compound & symmetry & case & experiment & theory & remark & result \\
\hline
LiSrP (lithium strontium phosphide) & P$\bar{6}$m2 & - & - & SevenNet-l3i5 (machine-learned potential) & - & cell volume per atom 22.6 Å3/atom \\
Mg-Zr compound MgZr$_3$ & I4/mmm & - & - & r²SCAN & - & mean density of states in a window of roughly ±0.2 eV centred on E$_F$ 0.780 states/eV per atom; ⟨v$_F$⟩ 2.494 10⁵ m/s; isotropically averaged Drude plasma energy 2.340 eV; unscreened plasma energy in the basal plane 2.321 eV; orientation-averaged ρλ product 29.75 10⁻¹⁶ Ω m²; resistivity–mean free path product in the basal plane 30.95 10⁻¹⁶ Ω m² \\
IrRhZn$_4$Si$_2$ (iridium rhodium zinc silicide) & P$\bar{6}$m2 & - & - & GGA-PBEsol & - & ΔE$_f$ -0.42 eV atom⁻¹ \\
AgCd$_2$InSe$_4$ (silver cadmium indium selenide) & I$\bar{4}$2m & - & - & HSE & - & theoretical smallest direct gap 1.179 eV; orientationally averaged effective hole mass (harmonic average) 0.272 m_e \\
Al$_2$SiGeP$_2$ & Cm & - & - & AFQMC & - & atomisation energy per atom 4.281 eV atom⁻¹ \\
Zr-Ta compound ZrTa$_7$ & P4/mmm & - & - & r²SCAN & - & mean density of states in a window of roughly ±0.2 eV centred on E$_F$ 1.420 states/eV per atom \\
MoW3Ir2Cu2 & C222 & - & - & HSE & - & theoretical energy gap 0.00 eV \\
NaMg$_2$InSe$_2$S$_2$ & Fmm2 & - & - & r²SCAN & - & ΔE$_f$ -1.28 eV atom⁻¹ \\
LiCd$_2$GaTe$_4$ (lithium cadmium gallium telluride) & I$\bar{4}$2m & pressure: 1.5 GPa & - & N12 & - & theoretical energy gap 1.33 eV \\
MnO (manganese oxide) & Cmc2$_1$ & ε$_{biax}$ = -1% in the (001) plane & unstrained MnO (phase not stated): ordered moment 4.58 μB (for Mn, type-II antiferromagnetic phase) & GGA-PBEsol & doubtful: it relaxed to a cell whose proportions differ from the given one's by over 8% & frequency of the highest optical mode at Γ in the computed cell 507.9 cm-1; maximum spin magnetic moment on a single atom 3.688 μ_B; energy difference ΔE with respect to the unstrained lattice 0.691 meV atom⁻¹; half-trace of the in-plane stress tensor (compression negative) -0.898 GPa \\
monoclinic Cu$_2$GeS$_3$ & - & ε$_{biax}$ = +1.5% in the (010) plane & - & PET-OMat-S (machine-learned potential) & without LO-TO splitting & highest Γ-point phonon frequency 365 cm-1 \\
Ca-Ni-Pt compound Ca$_2$NiPt$_3$ & R$\bar{3}$m & - & - & GGA-PBEsol & - & mean density of states in a window of roughly ±0.2 eV centred on E$_F$ 0.779 states/eV per atom; shear modulus (VRH average) 63.46 GPa; Hill Young's modulus E$_H$ 165.5 GPa; elastic stiffness coefficient c$_{11}$ 251.3 GPa; elastic stiffness coefficient c$_{12}$ 106.3 GPa; elastic stiffness coefficient c$_{13}$ 83.69 GPa \\
KGaSe2 & I-42d & - & - & LDA & - & cell volume per atom 27.1 Å3/atom \\
Ni-Cu compound NiCu & Pm$\bar{3}$m & - & - & LDA & - & cell volume per atom 10.4 Å3/atom \\
Ti-Ir compound Ti$_5$Ir & P4/mmm & - & - & HSE & - & elastic stiffness coefficient c$_{33}$ 156.9 GPa; elastic stiffness coefficient c$_{44}$ 104.9 GPa; Hill-averaged Poisson ratio 0.271; polycrystalline longitudinal elastic wave velocity v$_l$ 5.885 km/s; isotropic aggregate V$_S$ 3.297 km/s; θ$_D$ from elastic constants 430.5 K \\
Ca-Au-Zn compound CaAu$_5$Zn & I$\bar{4}$m2 & - & - & HSE12s+SOC & doubtful & mean density of states in a window of roughly ±0.2 eV centred on E$_F$ 0.333 states/eV per atom \\
ZnHfN$_2$ (zinc hafnium nitride) & I$\bar{4}$2d & ε$_{biax}$ = +2.4% in the (001) plane & - & r2SCAN+D3(BJ) & - & cell volume per atom 13.5 Å3/atom \\
ScAlN$_2$ (scandium aluminum nitride) & Pmmn & -1.5% [100] uniaxial strain & - & AM05 & - & energy difference ΔE with respect to the unstrained lattice 3.290 meV atom⁻¹; uniaxial normal stress (compression negative) -7.321 GPa \\
CuAu-ordered CuInS2 & P-4m2 & +1% biaxial strain in the (001) plane & - & LDA & - & softest optical mode frequency at q = 0 (negative if unstable) 68.30 cm-1 \\
Zn$_3$S$_2$Te & I$\bar{4}$m2 & - & - & DD-RSH-CAM & - & theoretical energy gap 2.43 eV \\
Mg$_3$Hg$_2$ZnS$_6$ (magnesium mercury zinc sulfide) & P3m1 & keeping the Cd$_3$Hg$_2$ZnS$_6$ lattice & - & HSE & - & theoretical smallest direct gap 1.506 eV \\
Ba$_2$SH$_2$ & P$\bar{3}$m1 & pressure: 4.5 GPa & - & DD-r2SCANH & - & theoretical smallest direct gap 4.026 eV \\
rock-salt AlP & Fm-3m & - & - & LDA & - & frequency of the highest optical mode at Γ in the computed cell 316.5 cm-1 \\
TiSe & P63/mmc & -1% uniaxial strain along [0001] & - & GGA-PBEsol & without LO-TO splitting & highest Γ-point phonon frequency 279 cm-1 \\
Hg$_3$As$_2$I$_2$ & C2/m & pressure: 2 GPa & - & MACE-MPA-0+D3(BJ) (machine-learned potential) & without LO-TO splitting & highest Γ-point phonon frequency 210 cm-1 \\
Ca$_2$MgSe$_3$ (calcium magnesium selenide) & P$\bar{3}$m1 & - & - & LDA & - & m$_e$* 0.39 m_e \\
SrPtSb2 & Cmmm & - & - & PET-OMAD-S (machine-learned potential) & - & ΔE$_f$ -0.72 eV atom⁻¹ \\
V-Pt compound V$_5$Pt & Cmmm & keeping the Ta$_5$Pt lattice & - & r²SCAN & doubtful & softest optical mode frequency at q = 0 (negative if unstable) -377.7 cm-1 \\
CrN (chromium nitride) & P$\bar{6}$2m & - & CrN (NaCl type): ordered moment 2.4 μB (for Cr, low temperature, neutron diffraction) & optB88-vdW & - & mean density of states in a window of roughly ±0.2 eV centred on E$_F$ 0.766 states/eV per atom; DOS spin polarization near E$_F$ 38.25 %; maximum spin magnetic moment on a single atom 1.227 μ_B \\
CsPbBr$_3$ (cesium lead bromide) & I4/mcm & ε$_{biax}$ = -0.8% in the (110) plane & - & revM06 & - & theoretical smallest direct gap 4.082 eV \\
Li4AuI2Cl & P2/m & - & - & r2SCAN+D3(BJ)-ATM+SOC & - & cell volume per atom 22.0 Å3/atom \\
Ba-Sr-Pt compound BaSrPt & I4mm & - & - & HSE & - & cell volume per atom 36.8 Å3/atom \\